Calculations on Y2CuAgSe4 (Pm) with LDA (remark: doubtful: it includes the strain energy of another functional's geometry) yield an energy of mixing from YCuSe2 and YAgSe2 in the P2/m structure of 8.002 meV/atom.